At the r2SCAN meta-GGA level, RbMn7Ge2 (Cmcm) shows a V/N of 20.5 Å³/atom.
According to r2SCAN meta-GGA, Ba6Zr4O13 (P4/mmm) has a V/N of 17.2 Å³/atom.
At the r2SCAN+U level, Ni₃Si₄O₁₂ (P1̄) shows a V/N of 11.7 Å³/atom.
At the r2SCAN meta-GGA level, Ta₃AuC₂ (P3̄m1) shows a V/N of 13.6 Å³/atom.
According to r2SCAN meta-GGA, YRh₆As₄ (P6̄m2) has a V/N of 15.5 Å³/atom.
According to SCAN, Mg₂Ti₂Ru (I4/mmm) has a V/N of 17.8 Å³/atom.
According to r2SCAN meta-GGA, Sr₃NiCu₂ (Cmcm) has a V/N of 27.4 Å³/atom.
According to r2SCAN meta-GGA, Co₃NiSi₄ (P1) has a V/N of 10.7 Å³/atom.
At the HSE06 hybrid DFT level, V₃(PO₄)₂ (P2₁/c) shows a V/N of 11.6 Å³/atom.
At the r2SCAN meta-GGA level, Na₂CdO₂ (C2/c) shows a V/N of 14.9 Å³/atom.
According to r2SCAN+rVV10, Nb₂Mo₃O₁₄ (Imm2) has a V/N of 13.2 Å³/atom.
According to r2SCAN meta-GGA, TlBaSnNbO₆ (F4̄3m) has a V/N of 13.7 Å³/atom.